First-principles data

| formula | symmetry | functional | result |
|---|---|---|---|
| gamma-CaCl2·4H2O | - | r²SCAN+rVV10 | NN O–H separation 0.97 Å; NN H–Cl separation 2.18 Å; NN Ca–O separation 2.32 Å |
| TlAc4I5 | C2/m | r²SCAN+rVV10 | NN Tl–Ac separation 3.20 Å; NN Ac–I separation 3.38 Å |
| ordered Cs1.5K0.5AuAs | #6 | r²SCAN+rVV10 | NN Au–As separation 2.50 Å; NN K–Au separation 3.51 Å; NN Cs–As separation 3.57 Å; NN Cs–K separation 3.61 Å; NN Cs–Au separation 3.66 Å |
| Co3SnN | Fd-3m | r2SCAN meta-GGA | NN Co–N separation 1.87 Å; NN Co–Sn separation 2.56 Å |
| Sr-Y-Ir compound SrY2Ir2 | #139 | r2SCAN meta-GGA | Ir–Ir nearest-neighbor distance 2.55 Å; NN Y–Ir separation 2.87 Å; NN Sr–Ir separation 3.54 Å |
| sodium lead osmium oxide Na2PbOsO6 | #12 | r2SCAN meta-GGA | NN Os–O separation 1.85 Å; NN Na–O separation 2.32 Å; NN Pb–O separation 2.43 Å |
| Cs2H2F | #12 | r²SCAN+rVV10 | H–H nearest-neighbor distance 0.77 Å; NN Cs–F separation 2.91 Å |
| Ba-Sr-In compound Ba2Sr3In2 | #12 | r2SCAN meta-GGA | NN Sr–In separation 3.52 Å; NN Ba–In separation 3.65 Å |
| La2Pd4CuGa3 | P-4m2 | r2SCAN meta-GGA | NN Pd–Ga separation 2.50 Å; NN Pd–Cu separation 2.55 Å; NN La–Pd separation 3.30 Å |
| Ba-Au-Al-Sn compound Ba2Au4AlSn3 | #115 | r2SCAN meta-GGA | NN Au–Al separation 2.73 Å; NN Au–Sn separation 2.73 Å; NN Ba–Sn separation 3.61 Å |
| yttrium magnesium selenide Y2MgSe3 | #139 | r2SCAN meta-GGA | NN Mg–Se separation 2.70 Å; NN Y–Se separation 2.84 Å |
| La2ScPd4Al3 | P-4m2 | r2SCAN meta-GGA | NN Pd–Al separation 2.52 Å; NN Sc–Pd separation 2.68 Å; NN La–Pd separation 3.34 Å |
| PaHCl6 | #2 | r²SCAN+rVV10 | NN H–Cl separation 1.56 Å; NN Pa–Cl separation 2.50 Å |
| KCr2Se4 | P2/m | r²SCAN+rVV10 | NN Cr–Se separation 2.50 Å; NN K–Se separation 3.26 Å |
| scandium chromium boride ScCr2B2 | #139 | r2SCAN meta-GGA | B–B nearest-neighbor distance 1.80 Å; NN Cr–B separation 2.24 Å; NN Sc–B separation 2.52 Å |
| Ni-Pd compound Ni4Pd | #71 | r2SCAN meta-GGA | Ni–Ni nearest-neighbor distance 2.41 Å; Pd–Pd nearest-neighbor distance 2.57 Å |
| lanthanum bismuth arsenide La8Bi3As3 | #5 | r²SCAN+rVV10 | NN La–As separation 2.99 Å; NN La–Bi separation 3.23 Å |
| BaSiTeO6 | #149 | r2SCAN meta-GGA | NN Si–O separation 1.81 Å; NN Te–O separation 1.93 Å; NN Ba–O separation 2.69 Å |
| LaBC | #19 | r2SCAN meta-GGA | NN B–C separation 1.46 Å; NN La–C separation 2.61 Å |
| Li3CuO2F2 | #65 | r2SCAN meta-GGA | NN Cu–O separation 1.83 Å; NN Li–F separation 1.97 Å |
| BaMgRu2O8 | P-3 | r2SCAN meta-GGA | NN Ru–O separation 1.77 Å; NN Mg–O separation 2.05 Å; NN Ba–O separation 2.88 Å |
| In5Bi3 | Cmmm | r²SCAN+rVV10 | NN In–Bi separation 3.30 Å; In–In nearest-neighbor distance 3.33 Å; Bi–Bi nearest-neighbor distance 3.36 Å |
| Tl3La2CeTe6 | C2/m | r²SCAN+rVV10 | NN Ce–Te separation 3.20 Å; NN La–Te separation 3.23 Å; NN Tl–Te separation 3.46 Å |
| La2FeN3 | C2/c | r2SCAN meta-GGA | NN Fe–N separation 1.86 Å; NN La–N separation 2.50 Å |
| CaPt3Ga2 | P6/mmm | r2SCAN meta-GGA | NN Pt–Ga separation 2.55 Å; NN Ca–Ga separation 3.23 Å |
| Y2ScPtAu2In3 | #38 | r2SCAN meta-GGA | NN Pt–In separation 2.74 Å; NN Au–In separation 2.83 Å; NN Sc–Au separation 2.98 Å; NN Y–Au separation 3.05 Å |
| MgZn2-type PrOs2 | - | r2SCAN meta-GGA | Os–Os nearest-neighbor distance 2.63 Å; NN Pr–Os separation 3.14 Å |
| Rb3Tl2Cl3F2 | #139 | r²SCAN+rVV10 | NN Tl–F separation 2.58 Å; NN Rb–Cl separation 3.20 Å |
| zirconium telluride Zr2Te3 | #15 | r²SCAN+rVV10 | NN Zr–Te separation 2.85 Å |
| Sr-Sc-In compound SrSc2In9 | #123 | r2SCAN meta-GGA | NN Sc–In separation 3.15 Å; In–In nearest-neighbor distance 3.16 Å; NN Sr–In separation 3.25 Å |
| rubidium plutonium vanadium sulfide Rb3Pu3VS8 | #166 | r²SCAN+rVV10 | NN V–S separation 2.53 Å; NN Pu–S separation 2.75 Å; NN Rb–S separation 3.27 Å |
| calcium gallium molybdenum oxide Ca2GaMoO6 | #14 | r²SCAN+U | NN Mo–O separation 1.91 Å; NN Ga–O separation 1.96 Å; NN Ca–O separation 2.32 Å |